First-principles data

BiSbU (space group No. 129), ε_biax = +3.6% in the (001) plane, all other strains zero | DFT-PBEsol | magnetic moment 0.0 μB per atom